Computed values

* hexagonal CaAu3B in P-6m2: PBEsol calculated Eg 0.00 eV
* trigonal Sn2S3Te in P-3m1, +0.5% (0001) biaxial strain: rVV10 calculated Eg^dir 0.496 eV
* tetragonal Zr2As in I4/mmm, under an applied pressure of 4 GPa: SOGGA11 (remark: without LO-TO splitting) highest optical phonon frequency at Γ 270 cm⁻¹
* tetragonal Sr2TaO4 in I4/mmm, under an applied pressure of 2 GPa: HSE12 DOS within ~0.2 eV of EF 0.220 states/eV per atom
* monoclinic Ti10CdIn in C2/m: PBEsol lowest Γ-point phonon frequency excluding acoustic modes (imaginary reported as negative) 76.05 cm⁻¹
* orthorhombic AgCuIn2 in Amm2: r²SCAN+SOC (remark: doubtful) mean Fermi speed 11.94 10⁵ m/s
* monoclinic Rb2SiGeH6 in Pm: LDA volume 16.2 Å³/atom
* trigonal InGaAlN3 in P3m1, -3% (11-20) biaxial strain: r2SCAN volume 11.9 Å³/atom